Computed values

interstitial H in amorphous InGaZnO4, 168-atom sample no. 1
functional: HISS + transition-state theory with r²SCAN prefactors
remark: a learned potential made the glass; the activation energy is too high, to judge by measurements; the highest saddle's energy is only estimated
activation energy of the defect's diffusivity (charge +1, 100 to 400 °C): 1.58 eV
log10 of the diffusivity's Arrhenius prefactor in cm²/s (charge +1, 100 to 400 °C): 0.2

interstitial H in amorphous In-Ga-Zn oxide (In:Ga:Zn = 1:4:1), 174-atom sample no. 2
functional: r²SCAN + transition-state theory
remark: a learned potential made the glass; the activation energy is too high, to judge by measurements
activation energy of the defect's diffusivity (charge +1, 100 to 400 °C): 1.27 eV
log10 of the diffusivity's Arrhenius prefactor in cm²/s (charge +1, 100 to 400 °C): -1.6

H interstitial in amorphous In-Zn-O (In:Zn = 5:1), 174-atom sample no. 6
functional: HSE06 (relaxed in HSE06) + transition-state theory with r²SCAN prefactors
remark: a learned potential made the glass; the activation energy is too high, to judge by measurements
activation energy of the defect's diffusivity (charge +1, 100 to 400 °C): 1.30 eV
log10 of the diffusivity's Arrhenius prefactor in cm²/s (charge +1, 100 to 400 °C): -1.0

H at an interstitial site in a-Ga<sub>2</sub>O<sub>3</sub>, 180-atom sample no. 2
functional: HSE06 + transition-state theory with r²SCAN prefactors
remark: a learned potential made the glass; the activation energy is too high, to judge by measurements
activation energy of the defect's diffusivity (charge +1, 100 to 400 °C): 1.23 eV
log10 of the diffusivity's Arrhenius prefactor in cm²/s (charge +1, 100 to 400 °C): -1.2

H interstitial in 1:2:1 (In:Ga:Zn) amorphous In-Ga-Zn oxide, 171-atom sample no. 2
functional: DD-PBE0 + transition-state theory with r²SCAN prefactors
remark: a learned potential made the glass; the activation energy is too high, to judge by measurements
activation energy of the defect's diffusivity (charge +1, 100 to 400 °C): 1.34 eV
log10 of the diffusivity's Arrhenius prefactor in cm²/s (charge +1, 100 to 400 °C): -1.6